First-principles data

rev-vdW-DF2 run on the reaction Rh(MeCp)* → Rh(cyclo[C(CH2)CHCHCHCH])* + H* on Rh(100) (remark: this method missed its lab check; a ligand is bound by another atom than usual; an adsorbate's ring lies on the surface, and has nearly left its metal; the barrier may be too low, as DFT didn't follow the whole path) finished: forward barrier Ea,fwd, referenced to the adsorbed reactant = 0.47 eV
optB88-vdW//rev-vdW-DF2 run on (CH3)2NNH2* → CH3N(CH2)NH2* + H* on Mo(110) precovered with 2.7 CH2CHCH2/nm², A = 1.12 nm² (remark: the same calculation in rev-vdW-DF2 missed its lab check on clean surfaces' barriers) finished: forward barrier Ea,fwd, referenced to the adsorbed reactant = 0.49 eV, transition-state destabilisation relative to the clean surface, both energies referenced to the gas (positive = less stable) = 0.63 eV
r²SCAN+rVV10//rev-vdW-DF2 run on the reaction Ni(iPr-amd)2* → Ni(iPr-amd)* + iPr-amd* on Al-terminated Ni2Al3(10-11), iPr-amd: N,N'-diisopropylacetamidinate (remark: the same calculation in rev-vdW-DF2 missed its lab check) finished: forward barrier Ea,fwd, referenced to the adsorbed reactant = 0.67 eV, transition-state energy relative to the gas-phase reactant = -4.58 eV
r²SCAN+rVV10//rev-vdW-DF2 run on dissociation of adsorbed CH3N(CH3)CH2CH(O)N(CH3)CH3 into adsorbed CH3N(CH3)CH2CHN(CH3)CH3 and O on Co(0001) (remark: the same calculation in rev-vdW-DF2 missed its lab check) finished: forward barrier Ea,fwd, referenced to the adsorbed reactant = 0.79 eV
r²SCAN+rVV10//rev-vdW-DF2 run on reaction Ru(tmm)(CO)3* → Ru(CH2C(CH)CH2)(CO)3* + H* on Ru(0001) precovered with 7.5 CO per nm², 1.59 nm² cell, tmm: trimethylenemethane (remark: the same calculation in rev-vdW-DF2 missed its lab check on clean surfaces' barriers) finished: forward barrier Ea,fwd, referenced to the adsorbed reactant = 0.45 eV, transition-state energy relative to the gas-phase reactant = -2.76 eV, transition-state destabilisation relative to the clean surface, both energies referenced to the gas (positive = less stable) = 0.85 eV
optB88-vdW//rev-vdW-DF2 run on Si3H8* → SiH3SiHSiH3* + H* on Ru/Si-terminated CsCl-type RuSi(110) with 7.2 Cl/nm² preadsorbed, A = 0.97 nm² (remark: the same calculation in rev-vdW-DF2 missed its lab check on clean surfaces' barriers; the surface itself rearranges; the layer rearranges into a higher form than its reference, and a lower one may exist; it may split as it lands; the barrier may be too high, as the path starts above the reactants' lowest state) finished: forward barrier Ea,fwd, referenced to the adsorbed reactant = 0.91 eV
rev-vdW-DF2 run on reaction ScCp2Cl* → Sc(cyclo[CCHCHCHCH])CpCl* + H* on Al/Sc-terminated Al3Sc(111) precovered with 3.4 CH3CH(CH2)CH3 per nm², A = 2.03 nm² (remark: this method missed its lab check on clean surfaces' barriers) finished: forward barrier Ea,fwd, referenced to the adsorbed reactant = 1.58 eV, transition-state energy relative to the gas-phase reactant = 1.06 eV
rev-vdW-DF2 run on reaction Al(CH3)Cl* → AlCl* + CH3* on Al-terminated D0₂₃-ZrAl3(110) (remark: this method missed its lab check; the top lies below the separated reactants or products) finished: forward barrier Ea,fwd, referenced to the adsorbed reactant = 0.41 eV
r²SCAN+rVV10//rev-vdW-DF2 run on the reaction AlH3(N(CH3)3)* → AlH3* + N(CH3)3* on Al-terminated γ-TiAl(110) precovered with 7.3 Br per nm², 1.37 nm² cell (remark: the same calculation in rev-vdW-DF2 missed its lab check on clean surfaces' barriers; the surface itself rearranges; the layer rearranges into a lower form than its reference; an adsorbed state may be short-lived; it may split as it lands; the layer has a lower arrangement that the search missed; the barrier may be too high, as the path starts above the reactants' lowest state; the saddle has no imaginary mode on a rigid slab; counts from the reactant's rearranged layer; the top may be too high, as its layer is in a higher form than the reactant's; may include a further rebuilding of the surface; the slab's lower magnetic state isn't used) finished: forward barrier Ea,fwd, referenced to the adsorbed reactant = 1.25 eV
optB88-vdW//rev-vdW-DF2 run on AlClI3* → AlI3* + Cl* on Al/Cu-terminated θ-CuAl2(101) (remark: the same calculation in rev-vdW-DF2 missed its lab check; the path may rise further; only an estimate, as no saddle converged; further bonds break past the saddle) finished: forward barrier Ea,fwd, referenced to the adsorbed reactant = 0.29 eV
RPBE//rev-vdW-DF2 run on Hf(NH)F2(ads) → HfF2(ads) + NH(ads) on mixed-terminated (Hf/N) HfN(100) finished: forward barrier Ea,fwd, referenced to the adsorbed reactant = 2.24 eV
r²SCAN+rVV10//rev-vdW-DF2 run on SiHCl3* → SiHCl2* + Cl* on Si-terminated C54-TiSi2(111) with preadsorbed CH3CH(CH3)O at 4.4 nm⁻², A = 1.36 nm² (remark: the same calculation in rev-vdW-DF2 missed its lab check on clean surfaces' barriers; the surface itself rearranges; the layer rearranges into a lower form than its reference; the layer has a lower arrangement that the search missed; counts from the reactant's rearranged layer; the search may have missed a lower arrangement of the layer; the barrier may be too low, as DFT didn't follow the whole path; a lower path may have been missed) finished: forward barrier Ea,fwd, referenced to the adsorbed reactant = 1.86 eV
rev-vdW-DF2 run on decomposition of adsorbed acetylacetonate into CH3C(O)CHC(CH2)O* and H* on Al-terminated NiAl(100), acac: acetylacetonate (remark: this method missed its lab check) finished: forward barrier Ea,fwd, referenced to the adsorbed reactant = 0.74 eV
r²SCAN+rVV10//rev-vdW-DF2 run on the reaction CHCHCCH(O)CH2CH2CC* → CCHCCH(O)CH2CH2CC* + H* on Ir(100) (remark: the same calculation in rev-vdW-DF2 missed its lab check) finished: forward barrier Ea,fwd, referenced to the adsorbed reactant = 0.99 eV
optB88-vdW//rev-vdW-DF2 run on reaction TiCp2* → Ti(cyclo[CCHCHCHCH])(Cp)* + H* on Si/Ti-terminated Ti5Si3(0001) (remark: the same calculation in rev-vdW-DF2 missed its lab check; the program warned about an electronic state) finished: forward barrier Ea,fwd, referenced to the adsorbed reactant = 0.78 eV
optB88-vdW//rev-vdW-DF2 run on the reaction Ni(CH2CHCH2)2* → Ni(CH2CHCH2)(CH2CHCH)* + H* on Ni-terminated δ-Ni2Si(100) (axes b < a < c) precovered with 13.4 Si per nm², 1.05 nm² cell (remark: the same calculation in rev-vdW-DF2 missed its lab check on clean surfaces' barriers; the surface itself rearranges) finished: forward barrier Ea,fwd, referenced to the adsorbed reactant = 1.26 eV, transition-state energy relative to the gas-phase reactant = -1.59 eV